CaO2 (I4/mmm): calculated and measured properties

Lattice constant a. In the lab it is 3.54 Å (C11). Calculations give 3.255 Å with DFT-PBEsol, 3.279 Å with DFT-HSE06 and 3.268 Å with DFT-r2SCAN.

Density. In the lab it is 3.23 g/cm³. Calculations give 3.349 g/cm³ with DFT-PBEsol, 3.33 g/cm³ with DFT-r2SCAN, 3.35 g/cm³ with r2SCANh, 3.39 g/cm³ with r2SCAN0, 3.26 g/cm³ with DFT-HSE06 and 3.39 g/cm³ with r2SCAN+rVV10.

Formation energy. Measurements give -157.5 kcal/mol, or -2.277 eV/atom (formation enthalpy), -659 kJ/mol, or -2.28 eV/atom (formation enthalpy, tetragonal), -659.4 kJ/mol, or -2.278 eV/atom (formation enthalpy, 298 K) and -652.7 kJ/mol, or -2.255 eV/atom (formation enthalpy, 298 K). Calculations give -2.02 eV/atom with OFR2, -2.081 eV/atom with DFT-r2SCAN, -1.945 eV/atom with PBE+D4, -1.862 eV/atom with DFT-PBE, -2.122 eV/atom with RPA@r2SCAN, -1.968 eV/atom with DFT-PBEsol, -2.053 eV/atom with r2SCAN0, -1.892 eV/atom with DFT-HSE06, -2.069 eV/atom with r2SCANh, -2.056 eV/atom with MACE-MPA-0 (machine-learned potential), -2.151 eV/atom with r2SCAN+rVV10 and -2.188 eV/atom with DFT (LDA).